First-principles data

c-[C(CC)CHCH(O)CHCH]* → CHCHCH(O)CHCCC* on Ru(10$\bar{1}$1) was studied in rev-vdW-DF2, where its d$_{TS}$(C–C) of the breaking bond equals 2.05 Å, its rigid-slab imaginary frequency at the first-order saddle point, given as a positive number equals 402 cm-1, its net atomic Bader charges summed over the adsorbate in the transition state equals -1.69 e and its ZPVE correction to the forward barrier height equals -0.11 eV.

Within rev-vdW-DF2, c-[CCCH$_2$CHCCCH$_2$CH]* → CCH$_2$CHCCCH$_2$CHC* on Ir(111) is found to have a d$_{TS}$(C–C) of the breaking bond of 1.98 Å, a rigid-slab imaginary frequency at the first-order saddle point, given as a positive number of 554 cm-1, a net atomic Bader charges summed over the adsorbate in the transition state of -0.76 e and a ZPVE correction to the forward barrier height of -0.08 eV.